formula & space group & method & volume [Å³ per atom] \\
\hline
RbLiMoCl$_6$ & C2, no. 5 & r2SCAN+U+rVV10 & 28.4 \\
CaIn15Sn4 & P4/mmm & DFT (r2SCAN) & 26.6 \\
Rb$_3$B$_6$O$_{10}$Cl & R3m, no. 160 & DFT (r2SCAN) & 13.8 \\
RbPt4O8 & R-3m & DFT (r2SCAN) & 17.5 \\
Y$_6$AsN$_2$S$_2$ & C2/m, no. 12 & DFT (r2SCAN) & 20.4 \\
ScNiRhSi$_3$ & I4/mmm, no. 139 & DFT (r2SCAN) & 14.8 \\
Ag5Al4 & C2/m & DFT (r2SCAN) & 16.4 \\
FrKTe & Pnma & r2SCAN+rVV10 & 45.9 \\
Sc6NiRu2 & Fmmm & DFT (r2SCAN) & 19.6 \\
Ba4GaO & P21/m & DFT (r2SCAN) & 40.7 \\
Y$_3$In$_{11}$ & Immm, no. 71 & DFT (r2SCAN) & 25.9 \\
Er$_2$Fe$_{17}$C$_3$ & R$\bar{3}$m, no. 166 & DFT (r2SCAN) & 12.4 \\